DFT results

* polar orthorhombic (Pca21) Hf0.5Zr0.5O2 with Co on 6.25% of the cation sites and compensating vacancies on 3.12% of the O sites, stress-free, one quasi-random Hf15Zr15Co2O62 cell, uniform polarization reversal with oxygen crossing the cation planes, through Pbcm: DFT (r2SCAN) (remark: the same calculation in r2SCAN+rVV10 missed its lab check; real films switch at far lower fields) homogeneous-switching coercive field from the path's steepest slope, forward 23.5 MV/cm, intrinsic Ec from the steepest slope of the path (backward) 12.6 MV/cm